compound & space group & lab value & method & result \\
\hline
rhombohedral TlInAl2Br8 & R-3, rhombohedral & - & r²SCAN shifted to the HSE06 gap with spin–orbit coupling & long-wavelength refractive index 1.92; high-frequency dielectric constant ε∞ 3.68; refractive index at 589 nm 1.98; zero-frequency electronic birefringence Δn(0) 0.013; double refraction for 589 nm light 0.016; Abbe value 21 \\
monoclinic Li3Y2BiSe6 & C2/m, monoclinic & - & r²SCAN shifted to the HSE06 gap with spin–orbit coupling & long-wavelength refractive index 2.75; high-frequency dielectric constant ε∞ 7.56; refractive index at 589 nm 3.11; zero-frequency electronic birefringence Δn(0) 0.118; double refraction for 589 nm light 0.177; threshold energy for direct absorption of 1 per micrometer 2.60 eV \\
rhombohedral TmNpO4 & R-3m, rhombohedral & - & r²SCAN shifted to the HSE06 gap & long-wavelength refractive index 2.23; high-frequency dielectric constant ε∞ 4.97; refractive index at 589 nm 2.33; zero-frequency electronic birefringence Δn(0) 0.153; double refraction for 589 nm light 0.179; Abbe value 12 \\
monoclinic Pb2HgO2Br2 & C2/m, monoclinic & - & r²SCAN+rVV10 shifted to the HSE06 gap & long-wavelength refractive index 2.32; high-frequency dielectric constant ε∞ 5.38; refractive index at 589 nm 2.44; zero-frequency electronic birefringence Δn(0) 0.106; double refraction for 589 nm light 0.124; Abbe value 15 \\
trigonal LiTlTiF6 & P312, trigonal & - & r²SCAN shifted to the HSE06 gap & long-wavelength refractive index 1.61; high-frequency dielectric constant ε∞ 2.60; refractive index at 589 nm 1.64; zero-frequency electronic birefringence Δn(0) 0.017; double refraction for 589 nm light 0.020; Abbe value 34 \\
monoclinic Pr3CCl5 & C2/c, monoclinic & - & r²SCAN+rVV10 shifted to the HSE06 gap & long-wavelength refractive index 2.15; high-frequency dielectric constant ε∞ 4.64; refractive index at 589 nm 2.28; zero-frequency electronic birefringence Δn(0) 0.100; double refraction for 589 nm light 0.133; Abbe value 11 \\
Rb2HgTeS & P21/m & - & r²SCAN+rVV10 shifted to the HSE06 gap & long-wavelength refractive index 2.24; high-frequency dielectric constant ε∞ 5.02; refractive index at 589 nm 2.60; zero-frequency electronic birefringence Δn(0) 0.646; double refraction for 589 nm light 1.250; threshold energy for direct absorption of 1 per micrometer 1.76 eV \\
monoclinic KAu(SO4)2 & C2/c, monoclinic & - & r²SCAN shifted to the HSE06 gap & long-wavelength refractive index 1.83; high-frequency dielectric constant ε∞ 3.33; refractive index at 589 nm 1.89; zero-frequency electronic birefringence Δn(0) 0.332; double refraction for 589 nm light 0.420; Abbe value 14 \\
monoclinic ScPuCl5 & C2/c, monoclinic & - & r²SCAN+rVV10 shifted to the HSE06 gap & long-wavelength refractive index 2.74; high-frequency dielectric constant ε∞ 7.48; refractive index at 589 nm 1.62; zero-frequency electronic birefringence Δn(0) 0.835; double refraction for 589 nm light 0.405; threshold energy for direct absorption of 1 per micrometer 0.67 eV \\
monoclinic Ca3CoRhO6 & C2/c, monoclinic & - & r²SCAN+U shifted to the HSE06 gap & long-wavelength refractive index 2.31; high-frequency dielectric constant ε∞ 5.32; refractive index at 589 nm 2.31; zero-frequency electronic birefringence Δn(0) 0.327; double refraction for 589 nm light 1.154; threshold energy for direct absorption of 1 per micrometer 1.63 eV \\
orthorhombic CoMn2O6 & Cmce, orthorhombic & - & r²SCAN+U+rVV10 shifted to the HSE06 gap & long-wavelength refractive index 2.59; high-frequency dielectric constant ε∞ 6.69; refractive index at 589 nm 2.80; zero-frequency electronic birefringence Δn(0) 0.572; double refraction for 589 nm light 0.682; Abbe value 8.4 \\
tetragonal ordered Sr0.25Ca0.75Se & P4/mmm, tetragonal & - & r²SCAN+rVV10 shifted to the HSE06 gap & long-wavelength refractive index 2.23; high-frequency dielectric constant ε∞ 4.97; refractive index at 589 nm 2.34; zero-frequency electronic birefringence Δn(0) 0.002; double refraction for 589 nm light 0.003; Abbe value 15 \\
Mg2SbH & P21/m & - & r²SCAN shifted to the HSE06 gap & long-wavelength refractive index 2.73; high-frequency dielectric constant ε∞ 7.47; refractive index at 589 nm 3.12; zero-frequency electronic birefringence Δn(0) 0.352; double refraction for 589 nm light 0.527; threshold energy for direct absorption of 1 per micrometer 2.63 eV \\
RbMoCl6 & Cm & - & r²SCAN+U+rVV10 shifted to the HSE06 gap & long-wavelength refractive index 2.12; high-frequency dielectric constant ε∞ 4.50; refractive index at 589 nm 2.84; zero-frequency electronic birefringence Δn(0) 0.172; double refraction for 589 nm light 0.603; threshold energy for direct absorption of 1 per micrometer 1.96 eV \\
orthorhombic LaAuO3 & Pbcm, orthorhombic & - & r²SCAN shifted to the HSE06 gap & long-wavelength refractive index 2.23; high-frequency dielectric constant ε∞ 4.97; refractive index at 589 nm 2.31; zero-frequency electronic birefringence Δn(0) 0.300; double refraction for 589 nm light 0.353; Abbe value 20 \\
trigonal K3TmNb2O8 & P-3m1, trigonal & - & r²SCAN shifted to the HSE06 gap & long-wavelength refractive index 1.78; high-frequency dielectric constant ε∞ 3.17; refractive index at 589 nm 1.81; zero-frequency electronic birefringence Δn(0) 0.074; double refraction for 589 nm light 0.078; Abbe value 40 \\
triclinic MgNb4O10 & P1, triclinic & - & r²SCAN shifted to the HSE06 gap & long-wavelength refractive index 2.74; high-frequency dielectric constant ε∞ 7.49; refractive index at 589 nm 2.79; zero-frequency electronic birefringence Δn(0) 0.621; double refraction for 589 nm light 0.541; threshold energy for direct absorption of 1 per micrometer 1.33 eV \\
tetragonal PdTaF6 & I4/mmm, tetragonal & - & r²SCAN shifted to the HSE06 gap & long-wavelength refractive index 1.46; high-frequency dielectric constant ε∞ 2.15; refractive index at 589 nm 1.49; zero-frequency electronic birefringence Δn(0) 0.005; double refraction for 589 nm light 0.001; Abbe value 26 \\
rhombohedral YInSe2 & R3m, rhombohedral & - & r²SCAN+rVV10 shifted to the HSE06 gap & long-wavelength refractive index 2.93; high-frequency dielectric constant ε∞ 8.58; refractive index at 589 nm 3.48; zero-frequency electronic birefringence Δn(0) 0.208; double refraction for 589 nm light 0.376; threshold energy for direct absorption of 1 per micrometer 2.31 eV \\
RbLiPaS3 & Cmcm & - & r²SCAN+rVV10 shifted to the HSE06 gap & long-wavelength refractive index 2.10; high-frequency dielectric constant ε∞ 4.40; refractive index at 589 nm 2.19; zero-frequency electronic birefringence Δn(0) 0.170; double refraction for 589 nm light 0.207; threshold energy for direct absorption of 1 per micrometer 2.37 eV \\
monoclinic LiSrBiS3 & P2_1/m, monoclinic & - & r²SCAN shifted to the HSE06 gap & long-wavelength refractive index 2.64; high-frequency dielectric constant ε∞ 6.96; refractive index at 589 nm 2.89; zero-frequency electronic birefringence Δn(0) 0.094; double refraction for 589 nm light 0.139; threshold energy for direct absorption of 1 per micrometer 2.69 eV \\
monoclinic NaFeZr2F11 & C2/m, monoclinic & - & r²SCAN+U shifted to the HSE06 gap & long-wavelength refractive index 1.50; high-frequency dielectric constant ε∞ 2.24; refractive index at 589 nm 1.51; zero-frequency electronic birefringence Δn(0) 0.025; double refraction for 589 nm light 0.027; Abbe value 61 \\
PbCo(SeO4)2 & C2/m & - & r²SCAN+U shifted to the HSE06 gap & long-wavelength refractive index 1.88; high-frequency dielectric constant ε∞ 3.54; refractive index at 589 nm 1.92; zero-frequency electronic birefringence Δn(0) 0.055; double refraction for 589 nm light 0.057; Abbe value 32 \\
rhombohedral C60 polymer (carbon) & - & C (diamond, Fd-3m): refractive index = 2.4 (293 K); C (graphite, P63/mmc): size of the birefringence = 0.5 (single crystal); C (phase not stated): electronic permittivity = 5.7 (298 K) & r²SCAN+rVV10 shifted to the HSE06 gap & long-wavelength refractive index 2.55; high-frequency dielectric constant ε∞ 6.49; refractive index at 589 nm 2.66; zero-frequency electronic birefringence Δn(0) 0.361; double refraction for 589 nm light 0.292; threshold energy for direct absorption of 1 per micrometer 1.59 eV \\
Ba3Bi2 & P-3m1 & - & r²SCAN+rVV10 shifted to the HSE06 gap & long-wavelength refractive index 3.22; high-frequency dielectric constant ε∞ 10.3; refractive index at 589 nm 3.58; zero-frequency electronic birefringence Δn(0) 0.069; double refraction for 589 nm light 0.469; threshold energy for direct absorption of 1 per micrometer 0.89 eV \\
tetragonal Sr2ScHO3 & P4/nmm, tetragonal & - & r²SCAN shifted to the HSE06 gap & long-wavelength refractive index 1.88; high-frequency dielectric constant ε∞ 3.55; refractive index at 589 nm 1.92; zero-frequency electronic birefringence Δn(0) 0.014; double refraction for 589 nm light 0.013; Abbe value 32 \\
tetragonal In2NpCl6 & P4_2/mnm, tetragonal & - & r²SCAN+rVV10 shifted to the HSE06 gap & long-wavelength refractive index 1.96; high-frequency dielectric constant ε∞ 3.83; refractive index at 589 nm 2.16; zero-frequency electronic birefringence Δn(0) 0.031; double refraction for 589 nm light 0.035; threshold energy for direct absorption of 1 per micrometer 1.98 eV \\
hexagonal KPbAs & P6_3mc, hexagonal & - & r²SCAN shifted to the HSE06 gap with spin–orbit coupling & long-wavelength refractive index 3.40; high-frequency dielectric constant ε∞ 11.6; refractive index at 589 nm 3.68; zero-frequency electronic birefringence Δn(0) 0.633; double refraction for 589 nm light 1.157; threshold energy for direct absorption of 1 per micrometer 0.52 eV \\
C8H14N4OS & P-1 & - & r²SCAN+rVV10 shifted to the HSE06 gap & long-wavelength refractive index 1.74; high-frequency dielectric constant ε∞ 3.01; refractive index at 589 nm 1.78; zero-frequency electronic birefringence Δn(0) 0.343; double refraction for 589 nm light 0.400; Abbe value 23 \\
Cs3CdMn2Cl9 & P-3m1 & - & r²SCAN+U+rVV10 shifted to the HSE06 gap & long-wavelength refractive index 1.80; high-frequency dielectric constant ε∞ 3.23; refractive index at 589 nm 1.83; zero-frequency electronic birefringence Δn(0) 0.000; double refraction for 589 nm light 0.001; Abbe value 35 \\
orthorhombic Li2RuH6 & Immm, orthorhombic & - & r²SCAN shifted to the HSE06 gap & long-wavelength refractive index 2.42; high-frequency dielectric constant ε∞ 5.84; refractive index at 589 nm 2.60; zero-frequency electronic birefringence Δn(0) 0.514; double refraction for 589 nm light 0.762; threshold energy for direct absorption of 1 per micrometer 2.93 eV \\
tetragonal NaLaNb2O7 & I-4m2, tetragonal & - & r²SCAN shifted to the HSE06 gap & long-wavelength refractive index 2.01; high-frequency dielectric constant ε∞ 4.03; refractive index at 589 nm 2.06; zero-frequency electronic birefringence Δn(0) 0.036; double refraction for 589 nm light 0.028; Abbe value 28 \\